Computed values

At the r²SCAN level, a neutral Sn antisite on the Cd site in K2CdSn (Cmcm) (vs. pure elements, 32 atoms/cell) shows an E_f of 0.55 eV.

At the vdW-DF2 level, Cl substituting for O (site 2 of 2) in LaSi2TaO8 (I-4) (1 in 32) shows a net μ_spin per cell of 1.001 μB and a maximum spin magnetic moment on a single atom of 0.505 μB.

According to HSE, HgTl4S2(100) (P-1) (d_slab = 11.6 Å) has a surface energy γ of 0.14 J m-2.

At the GGA-PBEsol level, hexagonal gadox(10-11) (P-3m1) (d_slab = 5.9 Å) shows a magnetic moment of 2.80 μ_B/atom.

According to HSE, GaAl2P3 (Cc) has a bulk modulus of 90 GPa.

At the GGA-PBEsol level, RbNa2Au3Bi2 (R-3m) shows a calculated HOMO-LUMO energy gap ΔEHL of 0.000 eV.

At the PET-OMat-S (machine-learned potential) level, a N-on-C substitution (next to 1 Si and 3 W) in NbWSi2C4 (P3m1) (site fraction 1/16) shows an energy of substitution of -1.49 eV.

According to r2SCAN+SOC, LaPtGa3(100) (I4mm) (d_slab = 6.5 Å) has a work function Φ of 4.03 eV.

According to HISS, PdNiSb(110) (F-43m) (d_slab = 8.3 Å) (remark: doubtful: it includes the strain energy of another functional's geometry) has a surface energy γ of 1.17 J m-2.

At the HSEsol level, LaYIr2P2O2 (P4mm) shows an average DOS within approximately ±0.4 eV of the Fermi level of 0.234 states/eV per atom.

At the HSE level, La2Ni3Si2 (C2/m) (remark: doubtful: it includes the strain energy of another functional's geometry) shows an E_form of -0.63 eV/atom.

According to GGA-PBEsol, the (110) surface of Ba2SrZn (P4mm) (5.7 Å film) has a surface energy γ of 0.40 J m-2.